## tetragonal N3 Y4 (1 0 0) surface [I4/mmm], 12.2 Å thick film
DFT (PBEsol) results
surface energy σ: 1.0 J/m^2

## monoclinic Cd1 Cl1 O2 Sb1 [P21/m]
DFT (PBEsol) results
formation energy per atom: -1.3 eV atom⁻¹

## triclinic Al1 Cu4 Ga3 Se2 Te6 [P1]
DFT (r2SCAN) results
alloy formation enthalpy from the Cm parent compounds Cu2Ga2SeTe3 and Cu2Al2SeTe3: 0.574 meV atom⁻¹

## TiNi6Ge [P4/mmm], neutral Ge-on-Ti antisite, 32-atom cell, from the pure elements
DFT (r2SCAN) results
ΔEf: 1.1 eV

## NbRh [P4/mmm]
DFT (PBEsol) results
DOS within ~0.2 eV of EF: 0.807 states/eV per atom
mean Fermi velocity ⟨vF⟩: 6.207 10⁵ m/s

## orthorhombic C3 Ge1 Si4 [Pmn21], neutral missing Si atom (next to 3 C), pure-element reservoirs, 32-atom supercell
PET-OMat-S (machine-learned potential) results
ΔEf: 1.2 eV

## cristobalite-type GeO2 [P41212], Br atom occupying an O lattice site, 1 out of 16
hybrid DFT (HSE06) results
calculated largest Eg near the Fermi energy: 2.143 eV
calculated occupied-unoccupied gap: 1.877 eV
total magnetization of the cell: 1 μB
largest atomic spin magnetic moment: 0.157 μB
measured: undoped GeO2 (rutile, P42/mnm): optical gap 5.35 eV (direct-allowed transition)

## NiAlGe [F-43m]
DFT (PBEsol) results
atomic volume: 15 Å^3/atom

## BaRhPd2Ga4 [R-3m], (11-20) surface, 4.2 Å film
vdW-DF-cx results
DOS within ~0.2 eV of EF: 0.662 states/eV per atom

## tetragonal Co1 In2 [I4/mcm]
DFT (r2SCAN) results
DOS within ~0.2 eV of EF: 0.685 states/eV per atom

## tetragonal Ba1 P2 Rh2 [I4/mmm], neutral Rh on the P site, pure-element reservoirs, 25-atom supercell
vdW-DF3-opt1 results
remark: doubtful: it includes the strain energy of another functional's geometry
ΔEf: 1.5 eV

## rhombohedral Ca1 Ni4 O8 [R-3m]
DFT (r2SCAN) results
remark: doubtful: the average over energy may be far from the value at the Fermi level itself, and can even change the other way
DOS within ~0.4 eV of EF: 0.293 states/eV per atom
spin polarization near the Fermi level: 12.82 %

## trigonal Hf6 N1 O1 [P-31c]
DFT (r2SCAN) results
DOS within ~0.4 eV of EF: 0.483 states/eV per atom

## tetragonal Mg1 Zn2 Zr1 (1 1 0) surface [P4/mmm], 6.5 Å thick film
DFT (PBEsol) results
surface energy σ: 1.4 J/m^2

## trigonal Ba3 Mo1 O9 Ti2 [P-3m1], neutral missing O atom (next to 1 Mo and 1 Ti), pure-element reservoirs, 30-atom supercell
hybrid DFT (HSE06) results
remark: doubtful: it includes the strain energy of another functional's geometry
ΔEf: 5.5 eV

## monoclinic Co6 Cu1 [C2/m], Ru atom occupying a Co lattice site (next to 10 Co and 2 Cu), 1 out of 30
hybrid DFT (HSE06) results
DOS within ~0.4 eV of EF: 0.271 states/eV per atom
spin polarization near the Fermi level: -21.54 %
total magnetization of the cell: 56.67 μB
largest atomic spin magnetic moment: 2.135 μB

## monoclinic Ca1 Pd1 Si1 [P21/c], In atom occupying a Pd lattice site, 1 out of 8
DFT (r2SCAN) results
DOS within ~0.4 eV of EF: 0.346 states/eV per atom

## orthorhombic Ga2 In2 S1 Se3 [Fmm2]
DFT (LDA) results
remark: doubtful: it includes the strain energy of another functional's geometry
formation energy per atom: -0.5 eV atom⁻¹

## Mg5Y3 [Cmmm], Ca substituting for Mg (site 3 of 3), 1 in 20
r²SCAN+SOC results
DOS within ~0.4 eV of EF: 0.786 states/eV per atom

## Sc2TaNbGe2, (001) film, about 15 Å thick, with Zr for the outermost Sc
DFT (r2SCAN) results
work function: 2.8 eV

## monoclinic Ca2 Mn1 O6 Sb1 [C2/m], neutral missing Sb atom, pure-element reservoirs, 40-atom supercell
DFT (r2SCAN) results
remark: not the ground state; doubtful
ΔEf: 5.9 eV

## Y8Ge5Te [I-4], neutral Y-on-Ge antisite (site 1 of 2), 28-atom cell, from the pure elements
rev-vdW-DF2 results
remark: doubtful: it includes the strain energy of another functional's geometry
ΔEf: 4.3 eV

## orthorhombic Au3 Pd1 [Pmm2], neutral missing Pd atom, 32-atom supercell, Au-rich conditions
MACE-MPA-0 (machine-learned potential) results
ΔEf: 0.7 eV

## monoclinic Fe9 Ge1 (0 1 0) surface [C2/m], 7.9 Å thick film
DFT (PBEsol) results
DOS within ~0.2 eV of EF: 1.035 states/eV per atom
spin polarization near the Fermi level: -17.70 %
largest atomic spin magnetic moment: 2.544 μB